When Sc4ZrRh in C2/m is calculated with vdW-DF-cx (remark: doubtful: it includes the strain energy of another functional's geometry), the energy of formation is -0.33 eV per atom.